Simulation summary

gaseous mmp, name: 1-methoxy-2-methyl-2-propoxyl radical by ωB97M-V//ωB97X-D3(BJ) -> O 2p character of the added electron's orbital in the geometry-optimised anion 79 %, C 2p character of the added electron's orbital in the geometry-optimised anion 12 %, root-mean-square (RMS) radius of the orbital occupied by the extra electron in the geometry-optimized anion 1.5 Å
gaseous SbO2Br, name: bromodioxoantimony by ωB97M-V//ωB97X-D3(BJ) -> O 2p character of the added electron's orbital in the geometry-optimised anion 61 %, Sb 5s character of the added electron's orbital in the geometry-optimised anion 14 %, Sb 5p character of the added electron's orbital in the geometry-optimised anion 11 %, Br 4p character of the added electron's orbital in the geometry-optimised anion 10 %, excess-electron orbital weight outside the occupied free-atom shells (relaxed anion) 4 %, root-mean-square (RMS) radius of the orbital occupied by the extra electron in the geometry-optimized anion 1.9 Å
gaseous TeO2Cl2, name: dichlorodioxotellurium by ωB97M-V//ωB97X-D3(BJ) -> O 2p character of the added electron's orbital in the geometry-optimised anion 48 %, Cl 3p character of the added electron's orbital in the geometry-optimised anion 29 %, Te 5s character of the added electron's orbital in the geometry-optimised anion 10 %, Te 5p character of the added electron's orbital in the geometry-optimised anion 9 %, root-mean-square (RMS) radius of the orbital occupied by the extra electron in the geometry-optimized anion 2.1 Å
gaseous Ge(OEt)4, name: tetraethoxygermane by ωB97M-V//ωB97X-D3(BJ) (remark: the ion is at best metastable) -> O 2p character of the added electron's orbital in the geometry-optimised anion 34 %, Ge 4p character of the added electron's orbital in the geometry-optimised anion 26 %, Ge 4s character of the added electron's orbital in the geometry-optimised anion 26 %, C 2p character of the added electron's orbital in the geometry-optimised anion 5 %, root-mean-square (RMS) radius of the orbital occupied by the extra electron in the geometry-optimized anion 1.9 Å
gaseous SnO(OH), name: hydroxooxotin by ωB97M-V//ωB97X-D3(BJ) -> O 2p character of the added electron's orbital in the geometry-optimised anion 82 %, Sn 5s character of the added electron's orbital in the geometry-optimised anion 7 %, Sn 5p character of the added electron's orbital in the geometry-optimised anion 6 %, root-mean-square (RMS) radius of the orbital occupied by the extra electron in the geometry-optimized anion 1.6 Å